DFT results

Within LAK on r²SCAN geometries, a Ga atom (bonded to 5 O; 3.52 Å from the defect) at interstitial H (charge -1; as H on metal; nearest metals Ga at 1.6 Å, Ga at 2.3 Å, Ga at 3.0 Å, Ga at 3.1 Å and Ga at 3.2 Å) in Ga2O3 in the amorphous phase (remark: such values missed their lab check; a learned potential made the glass; usually not the lowest form at this charge) is found to have a quadrupole coupling C_Q of ⁷¹Ga of -25.1 MHz.
A Ga atom (bonded to 4 O; 3.99 Å from the defect) at an O vacancy with one H 2.0 Å away (charge -1; as H on metal; the missing O was bonded to 3 Ga; the metals nearest to the vacant site are Ga at 1.2 Å, Ga at 1.5 Å, Ga at 2.9 Å, Ga at 3.3 Å and Ga at 3.5 Å) in amorphous GaZnO_x (Ga/Zn = 5/1) was studied in LAK on r²SCAN geometries (remark: such values missed their lab check; a learned potential made the glass; metals trap two of the electrons; includes a lasting rearrangement of the glass), where its quadrupole coupling C_Q of ⁷¹Ga equals 16.9 MHz.
A Ga atom (bonded to 4 O; 3.50 Å from the defect) at an O vacancy (charge +2; the missing O was bonded to 1 In and 2 Zn; nearest metals Zn at 2.0 Å, In at 2.0 Å, Zn at 2.1 Å, Ga at 3.5 Å and In at 3.7 Å) in non-crystalline In–Ga–Zn oxide with [In]:[Ga]:[Zn] = 1:2:1 was studied in r²SCAN (remark: such values missed their lab check; a learned potential made the glass; includes a lasting rearrangement of the glass; the sign means little, as η is near 1), where its quadrupole coupling C_Q of ⁷¹Ga equals 18.7 MHz and its field-gradient asymmetry η equals 0.97.
A Ga atom (bonded to 4 O at 1.82 to 1.88 Å) (the higher in coupling of 2 such) in amorphous GaZnO_x (Ga/Zn = 1/1) (no defects, quench #3) was studied in r²SCAN with semicore states (remark: such values missed their lab check; a learned potential made the glass), where its quadrupole coupling C_Q of ⁷¹Ga equals 14.5 MHz.
Within LAK on r²SCAN geometries, a Ga atom (bonded to 5 O; 3.90 Å from the defect) at an O vacancy (charge 0; the missing O was bonded to 2 In and 1 Ga; nearest metals Ga at 1.6 Å, In at 1.7 Å, In at 2.7 Å, In at 2.9 Å and Ga at 3.4 Å) in amorphous In-Ga oxide (In:Ga = 1:2) (remark: such values missed their lab check; a learned potential made the glass) is found to have a quadrupole coupling C_Q of ⁷¹Ga of 19.3 MHz.
Within LAK on r²SCAN geometries, a Ga atom (bonded to 4 O; 3.67 Å from the defect) at an O vacancy (charge +2; the missing O was bonded to 3 Zn; nearest metals Zn at 1.8 Å, Zn at 1.9 Å, Ga at 3.0 Å, Ga at 3.1 Å and Ga at 3.2 Å) in amorphous Ga-Zn oxide (Ga:Zn = 1:2) (remark: such values missed their lab check; a learned potential made the glass; includes a lasting rearrangement of the glass; the sign means little, as η is near 1) is found to have a quadrupole coupling C_Q of ⁷¹Ga of -20.0 MHz.
Within LAK on r²SCAN geometries, a Ga atom (bonded to 4 O; 3.84 Å from the defect) at interstitial H (charge -1; as H on metal; nearest metals Zn at 1.6 Å, Zn at 1.7 Å, Zn at 2.8 Å, Ga at 3.0 Å and Zn at 3.1 Å) in amorphous Ga-Zn oxide (Ga:Zn = 2:1) (remark: such values missed their lab check; a learned potential made the glass; usually not the lowest form at this charge) is found to have a quadrupole coupling C_Q of ⁷¹Ga of 12.9 MHz.
Within LAK on r²SCAN geometries, a Ga atom (bonded to 5 O at 1.81 to 2.11 Å) in amorphous InGaO_x (In/Ga = 1/1) (no defects, quench #7) (remark: such values missed their lab check; a learned potential made the glass) is found to have a quadrupole coupling C_Q of ⁷¹Ga of -31.9 MHz.
Within HSE06 on r²SCAN geometries, a Ga atom (neighbours O at 1.85, 1.93, 1.95 and 2.05 Å; H at 1.65 Å; nearest metal Ga at 2.85 Å; 1.65 Å from the defect) at an O vacancy with two H 4.0 and 5.8 Å away (charge +2; as one H on metal and a hydroxyl; the missing O was bonded to 3 Ga; the metals nearest to the vacant site are Ga at 2.1 Å, Ga at 2.2 Å, Ga at 2.6 Å, Ga at 2.8 Å and Ga at 3.0 Å) in amorphous In-Ga oxide (In:Ga = 1:5) (remark: such values missed their lab check; a learned potential made the glass; includes a lasting rearrangement of the glass) is found to have a quadrupole coupling C_Q of ⁷¹Ga of -16.2 MHz and a field-gradient asymmetry η of 0.81.
A Ga atom (bonded to 4 O; 3.78 Å from the defect) at an O vacancy (charge 0; the missing O was bonded to 2 In and 1 Ga; nearest metals In at 1.4 Å, In at 2.3 Å, Ga at 2.4 Å, In at 3.1 Å and Zn at 3.2 Å) in amorphous InGaZnO4 (cooled at 3 K/ps) was studied in LAK on r²SCAN geometries (remark: such values missed their lab check; a learned potential made the glass), where its quadrupole coupling C_Q of ⁷¹Ga equals 19.3 MHz.
A Ga atom (bonded to 4 O; 3.23 Å from the defect) at an O vacancy with one H 2.6 Å away (charge -1; as H on metal; the missing O was bonded to 2 In and 1 Ga; the metals nearest to the vacant site are In at 1.4 Å, In at 1.9 Å, Ga at 2.2 Å, In at 3.4 Å and In at 3.4 Å) in amorphous In-Ga oxide (In:Ga = 2:1) was studied in r²SCAN (remark: such values missed their lab check; a learned potential made the glass; metals trap two of the electrons, and in HSE06 such forms are almost never as stable as charge +1), where its quadrupole coupling C_Q of ⁷¹Ga equals 22.2 MHz and its field-gradient asymmetry η equals 0.54.
A Ga atom (bonded to 4 O; 3.52 Å from the defect) at an O vacancy holding one H (charge +1; as H on metal; the missing O was bonded to 1 Ga and 2 Zn; nearest metals Ga at 1.9 Å, Zn at 1.9 Å, Zn at 2.5 Å, Ga at 3.3 Å and Zn at 3.4 Å) in non-crystalline In–Ga–Zn oxide with [In]:[Ga]:[Zn] = 1:1:2 was studied in r²SCAN (remark: such values missed their lab check; a learned potential made the glass), where its quadrupole coupling C_Q of ⁷¹Ga equals -20.7 MHz and its field-gradient asymmetry η equals 0.46.
Within LAK on r²SCAN geometries, a Ga atom (bonded to 5 O at 1.84 to 2.10 Å) in non-crystalline In–Ga–Zn oxide with [In]:[Ga]:[Zn] = 2:1:2 (no defects, quench #6) (remark: such values missed their lab check; a learned potential made the glass) is found to have a quadrupole coupling C_Q of ⁷¹Ga of -22.0 MHz.
A Ga atom (bonded to 5 O at 1.85 to 1.97 Å) in non-crystalline In–Ga–Zn oxide with [In]:[Ga]:[Zn] = 1:4:1 (no defects, quench #4) was studied in LAK on r²SCAN geometries (remark: such values missed their lab check; a learned potential made the glass), where its quadrupole coupling C_Q of ⁷¹Ga equals 13.3 MHz.
A Ga atom (bonded to 4 O and 1 H; to 4 O without the defect; 1.76 Å from the defect) at an O vacancy with one H 3.7 Å away (charge -1; as H on metal; the missing O was bonded to 1 In, 1 Ga and 2 Zn; the metals nearest to the vacant site are Zn at 1.6 Å, In at 2.0 Å, In at 2.2 Å, Zn at 2.3 Å and Ga at 3.0 Å) in non-crystalline In–Ga–Zn oxide with [In]:[Ga]:[Zn] = 4:2:3 was studied in LAK on r²SCAN geometries (remark: such values missed their lab check; a learned potential made the glass; it may ionize in a larger cell; metals trap two of the electrons, and in HSE06 such forms are almost never as stable as charge +1), where its quadrupole coupling C_Q of ⁷¹Ga equals 9.9 MHz.
Within r²SCAN with semicore states, a Ga atom (bonded to 5 O at 1.79 to 2.27 Å) in non-crystalline In–Ga–Zn oxide with [In]:[Ga]:[Zn] = 1:3:6 (no defects, quench #5) (remark: such values missed their lab check; a learned potential made the glass; the sign means little, as η is near 1) is found to have a quadrupole coupling C_Q of ⁷¹Ga of 29.6 MHz.
Within r²SCAN, a Ga atom (bonded to 4 O; 3.38 Å from the defect) at an O vacancy holding one H (charge +1; as H on metal; the missing O was bonded to 2 In and 1 Ga; nearest metals In at 1.9 Å, In at 2.1 Å, Ga at 2.7 Å, Ga at 3.1 Å and Ga at 3.4 Å) in non-crystalline In–Ga–Zn oxide with [In]:[Ga]:[Zn] = 3:2:1 (remark: such values missed their lab check; a learned potential made the glass; the sign means little, as η is near 1) is found to have a quadrupole coupling C_Q of ⁷¹Ga of 19.7 MHz and a field-gradient asymmetry η of 0.93.
Within HSE06 on r²SCAN geometries, a Ga atom (bonded to 5 O; 3.26 Å from the defect) at an O vacancy with one H 5.5 Å away (charge +1; as H on metal; the missing O was bonded to 1 In and 2 Ga; the metals nearest to the vacant site are Ga at 1.8 Å, Ga at 2.1 Å, In at 2.3 Å, Ga at 2.8 Å and Ga at 3.3 Å) in non-crystalline In–Ga–Zn oxide with [In]:[Ga]:[Zn] = 2:3:1 (remark: such values missed their lab check; a learned potential made the glass) is found to have a quadrupole coupling C_Q of ⁷¹Ga of 17.3 MHz.
Within r²SCAN, a Ga atom (bonded to 5 O; 2.43 Å from the defect) at interstitial H (charge -1; as a hydroxyl; nearest metals Ga at 2.4 Å, In at 2.5 Å, In at 2.6 Å, Ga at 2.9 Å and In at 3.1 Å) in non-crystalline In–Ga–Zn oxide with [In]:[Ga]:[Zn] = 3:1:1 (remark: such values missed their lab check; a learned potential made the glass; it may ionize in a larger cell; metals trap two of the electrons, and in HSE06 such forms are almost never as stable as charge +1; includes a lasting rearrangement of the glass) is found to have a quadrupole coupling C_Q of ⁷¹Ga of 13.4 MHz and a field-gradient asymmetry η of 0.48.
A Ga atom (bonded to 4 O; 3.31 Å from the defect) at interstitial H (charge -1; as H on metal; nearest metals In at 1.8 Å, Zn at 2.4 Å, Zn at 2.5 Å, In at 2.8 Å and Zn at 3.0 Å) in amorphous In-Ga-Zn oxide (In:Ga:Zn = 2:1:3) was studied in LAK on r²SCAN geometries (remark: such values missed their lab check; a learned potential made the glass; usually not the lowest form at this charge), where its quadrupole coupling C_Q of ⁷¹Ga equals -12.5 MHz.
A Ga atom (bonded to 4 O; 3.84 Å from the defect) at an O vacancy (charge +2; the missing O was bonded to 2 In and 2 Zn; nearest metals Zn at 2.2 Å, In at 2.2 Å, Zn at 2.6 Å, In at 2.6 Å and Ga at 3.3 Å) in non-crystalline In–Ga–Zn oxide with [In]:[Ga]:[Zn] = 5:1:6 was studied in LAK on r²SCAN geometries (remark: such values missed their lab check; a learned potential made the glass), where its quadrupole coupling C_Q of ⁷¹Ga equals -7.8 MHz.
Within HSE06 on r²SCAN geometries, a Ga atom (bonded to 4 O; 3.65 Å from the defect) at interstitial H (charge -1; as H on metal; nearest metals Zn at 1.6 Å, Zn at 1.8 Å, Zn at 3.1 Å, Zn at 3.2 Å and Ga at 3.3 Å) in amorphous GaZnO_x (Ga/Zn = 1/5) (remark: such values missed their lab check; a learned potential made the glass; usually not the lowest form at this charge) is found to have a quadrupole coupling C_Q of ⁷¹Ga of 11.7 MHz.